Calculated properties

Be4SeTe3 [P-4m2, #115] by r²SCAN -> DOS effective mass md* of the conduction band 0.48 m0, conduction-band effective DOS at room temperature 8.2e+18 cm^-3, energy separation to the next conduction band 0.08 eV, valence-band hole effective mass 0.41 m0, hole density-of-states effective mass 1.0 m0, effective density of states in the valence band at room temperature 2.6e+19 cm^-3
CuZnPdF6 [C2/c] by r2SCAN+U -> average Bader charge of Cu 1.44 e, average Bader charge of Zn 1.52 e, average Bader charge of Pd 1.37 e, average Bader charge of F -0.72 e
C6H18Cl2N6Pt [P2_1/c, #14] by r2SCAN+rVV10 -> hydrogen 1s occupation number per atom 0.6, centre of gravity of the occupied H 1s states with respect to the top of the valence band -6.50 eV, chlorine 3p occupation number per atom 5.5, centre of gravity of the occupied Cl 3p states with respect to the top of the valence band -2.85 eV
Au2Ba8Pt [C2/m, #12] by r²SCAN -> orbital-resolved DOS at EF for Ba 5d (eV⁻¹ per Ba atom) 1.06, orbital-resolved DOS at EF for Pt 5d (eV⁻¹ per Pt atom) 0.059, orbital-resolved DOS at EF for Au 5d (eV⁻¹ per Au atom) 0.036
MnRu2V [P4/mmm, #123] by r²SCAN -> G 101 GPa, Young's modulus 264 GPa, Poisson's ratio 0.30, density ρ 9.43 g/cm³, bulk modulus (K) 220 GPa, Ranganathan–Ostoja-Starzewski anisotropy index 0.17
AgLaSe3Sr [Pnma, #62] by r2SCAN+rVV10 shifted to the HSE06 gap -> calculated absorption edge offset above Eg 0.14 eV, direct-transition absorption onset at α = 10 × 10⁴ cm⁻¹ 3.19 eV, direct absorption coefficient at 589 nm 0.00 per μm, ideal solar cell efficiency for a 0.5 μm thick absorber with direct absorption only 13.8 %
InLa2Rh5Zn2 [P4/mbm, #127] by r²SCAN -> orbital-resolved DOS at EF for La 5d (eV⁻¹ per La atom) 0.36, orbital-resolved DOS at EF for La 4f (eV⁻¹ per La atom) 0.055, orbital-resolved DOS at EF for Rh 4d (eV⁻¹ per Rh atom) 0.51, orbital-resolved DOS at EF for Zn 3d (eV⁻¹ per Zn atom) 0.012, orbital-resolved DOS at EF for In 5s (eV⁻¹ per In atom) 0.061, orbital-resolved DOS at EF for In 5p (eV⁻¹ per In atom) 0.52
VOF3 [P41] by HSE06 -> calculated Eg^dir 5.14 eV, calculated electronic band gap Eg with SOC included 5.14 eV
RhBi4 [P4/nbm] by r2SCAN+rVV10 -> average interband ε₂ between 800 and 2500 nm 47
AgAu3Mg4 [R-3m, #166] by r²SCAN -> second-order elastic constant C11 147 GPa, second-order elastic constant C12 63.7 GPa, second-order elastic constant C13 47.8 GPa, second-order elastic constant C33 159 GPa, second-order elastic constant C44 27.8 GPa, second-order elastic constant C14 -19.1 GPa
AuF6Ra [P-1, #2] by HSE06 -> calculated Eg^dir 2.66 eV, calculated electronic band gap Eg with SOC included 2.54 eV
Y2Ni3IrP4 [P-4m2] by r²SCAN (remark: metallic, and in good metals electrons carry most of the heat) -> K/G 2.81, longitudinal sound velocity vL 5.65 km s⁻¹, transverse acoustic velocity 2.78 km s⁻¹, mean sound speed 3.12 km s⁻¹, T_Debye 379 K, minimum lattice thermal conductivity 1.0 W m⁻¹ K⁻¹
NiRuTe4 [P2_1/c, #14] by r²SCAN -> (ρλ)_max (worst transport axis) 329 ×10⁻¹⁶ Ω m²
Al2Pd2Zn [P-3m1, #164] by r²SCAN -> bulk modulus 135 GPa
BaCa3Cu [Pm-3m, #221] by r²SCAN (remark: metallic, and in good metals electrons carry most of the heat) -> K/G 1.50, longitudinal sound velocity vL 3.76 km s⁻¹, transverse acoustic velocity 2.23 km s⁻¹, mean sound speed 2.47 km s⁻¹, T_Debye 215 K, minimum lattice thermal conductivity 0.39 W m⁻¹ K⁻¹
HoSI [Pmmn] by r2SCAN+rVV10 -> average Bader volume per Ho atom 15.7 Å^3, average Bader volume per S atom 31.7 Å^3, average Bader volume per I atom 52.5 Å^3
BaCaIP [R3m, #160] by r2SCAN+rVV10 -> electron effective mass 0.49 m0
Ga8MnZr2 [P4/mmm, #123] by r²SCAN -> relative change in magnetic moment per unit volumetric strain, (dM/M)/(dV/V) 1.79, bulk modulus (K) 99.5 GPa
Mg2Zn11 [Pm-3] by r²SCAN -> closest Zn–Zn contact distance 2.50 Å, Mg–Zn nearest-neighbor distance 2.87 Å
Al2SbY5 [I4/mcm, #140] by r²SCAN -> ħω_p 1.85 eV, Fermi velocity vF (rms) 2.01 ×10⁵ m/s, λ × ρ0 32.2 ×10⁻¹⁶ Ω m², ωp,min 1.76 eV, Drude plasma energy (maximum over directions) 1.89 eV, electrical resistivity times electron mean free path (ρ·λ) for transport along the best axis 32.0 ×10⁻¹⁶ Ω m²
LaY2 [C2/m, #12] by r²SCAN -> volume per atom 35.5 Å³/atom
CeCl6Pu [P-6, #174] by r2SCAN+U -> total magnetic moment per atom 0.75 μB/atom
Pd4Sr3Zn4 [Immm, #71] by r²SCAN -> average Bader volume per Sr atom 19.5 Å^3, average Bader volume per Pd atom 27.2 Å^3, average Bader volume per Zn atom 18.9 Å^3
Y5RuAu2 [Pbam] by r²SCAN -> yttrium 4d occupation number per atom 2.0, occupied Y 4d band centre relative to EF -1.80 eV, ruthenium 4d occupation number per atom 7.6, occupied Ru 4d band centre relative to EF -2.02 eV, gold 5d occupation number per atom 9.6, occupied Au 5d band centre relative to EF -5.03 eV